First-principles data

Compound & Symmetry & Case & Method & Remark & Surface energy σ [J m⁻²] \\
\hline
Dy3NiAl3Ge2 & P-62m & (21-30) surface, no spin & DFT (r2SCAN) & - & 1.29 \\
CsCuO & Pnma & (101) surface & r2SCAN+U & - & 0.28 \\
In2TeO6 & P321 & (11-21) surface & DFT (r2SCAN) & may be polar & 1.30 \\
ordered CdTe0.25S0.75 & No. 156 & (11-20) surface & DFT (r2SCAN) & - & 0.29 \\
CoAlSi & Aea2 & (101) surface, no spin & DFT (r2SCAN) & - & 1.83 \\
Li3MgGeP3 & No. 9 & (22-1) surface & DFT (r2SCAN) & may be polar & 0.74 \\
Hf3Te4 & No. 176 & (12-30) surface & r2SCAN+rVV10 & perhaps lowered by a distortion & 0.87 \\
Cr4Ga & No. 166 & (10-14) surface & DFT (r2SCAN) & - & 2.04 \\
MgHfO2 & No. 194 & (0001) surface & DFT-PBEsol & may be polar & 1.89 \\
W5Mo & No. 164 & (12-32) surface & r2SCAN+rVV10 & - & 4.00 \\
Mg4Ni6Ge2AsO16 & No. 160 & (0001) surface & DFT (r2SCAN) & - & 1.39 \\
TlGeTe2 & No. 113 & (101) surface & r2SCAN+rVV10 & - & 0.16 \\
arsenic(III) oxychloride (AsOCl) & No. 19 & (102) surface & r2SCAN+D4 & - & 0.14 \\
ordered Hg0.5Cd0.5P2 & No. 7 & (010) surface & DFT (r2SCAN) & - & 0.70 \\
(C2H6)(CH4)(HCl)2(PCl2F) & P-1 & (10-1) surface & r2SCAN+rVV10 & - & 0.09 \\
Ta2WSi6 & No. 139 & (001) surface & r2SCAN+rVV10 & - & 2.49 \\
Al6MoO12 & No. 148 & (11-26) surface & DFT (r2SCAN) & - & 1.62 \\
YMgB4 & No. 65 & (221) surface & DFT (r2SCAN) & - & 1.82 \\
AgInS2 & Pna21 & (011) surface & DFT (r2SCAN) & - & 0.45 \\
U2Fe2C3 & C2/m & (001) surface & DFT (r2SCAN) & - & 1.85 \\
Th4TiGe4MoN14 & No. 1 & (111) surface & DFT (r2SCAN) & - & 1.61 \\
M'-type yttrium orthotantalate & - & (010) surface & DFT (r2SCAN) & - & 0.81 \\
GeClF & Pnma & (101) surface & r2SCAN+D4 & - & 0.16 \\
LiNi2P2 & No. 139 & (105) surface, spin polarization neglected & DFT (r2SCAN) & - & 1.01 \\
CaBeO2 & No. 152 & (11-21) surface & DFT (r2SCAN) & - & 1.43 \\
LiGaGe2N4 & No. 121 & (112) surface & DFT (r2SCAN) & - & 2.22 \\
Cs2NaGaOS2 & No. 14 & (110) surface & DFT (r2SCAN) & - & 0.23 \\
Pb5Bi2Te8 & C2/m & (20-1) surface & r2SCAN+rVV10 & - & 0.35 \\
PbLa10S16 & No. 81 & (100) surface & DFT (r2SCAN) & - & 0.68 \\
B2 IrAl & No. 221 & (211) surface & DFT (r2SCAN) & - & 2.34 \\
ordered Sb2Te0.5Se2.5 & No. 160 & (11-20) surface & r2SCAN+rVV10 & - & 0.47 \\
MgAs2 & No. 98 & (101) surface & r2SCAN+rVV10 & - & 0.88 \\